tetragonal CaMoSe4 (No. 88) by DFT (r2SCAN) => electron effective mass 0.76 electron masses
monoclinic CsHS (No. 11), on the lattice of CsHSe by hybrid DFT (HSE06) => electron effective mass 0.40 electron masses
K2TlPO4 (Imm2) by HLE17 => electron effective mass 1.13 electron masses
tetragonal ZnGaAlS4 (No. 82), +1.2% biaxial strain in the (001) plane by PBEsol+D3(BJ) => electron effective mass 0.24 electron masses
monoclinic C6H3F3 (No. 15), at 6 GPa by r2SCAN+D3(BJ) => electron effective mass 2.86 electron masses
tetragonal Ca2Li2STeF2 (No. 99) by r2SCAN+rVV10 => electron effective mass 0.45 electron masses
tetragonal CsBe4As3 (No. 123), +1.5% uniaxial strain along [001] by DFT-PBEsol => electron effective mass 0.36 electron masses
trigonal ordered Hf0.8Ti0.2S0.2Se1.8 (No. 156) by r2SCAN+D3(BJ)-ATM => electron effective mass 0.38 electron masses
monoclinic Ba2Sc2O5 (No. 12), on the lattice of Sr2Sc2O5 by DFT-PBEsol => electron effective mass 0.75 electron masses
trigonal S (No. 154), at 0.5 GPa by rev-vdW-DF2 => electron effective mass 0.55 electron masses
triclinic C14H12Br4 (No. 2), at 0.5 GPa by DFT (LDA) => electron effective mass 1.07 electron masses
rhombohedral LuAlB2O6 (No. 148) by TASK => electron effective mass 1.37 electron masses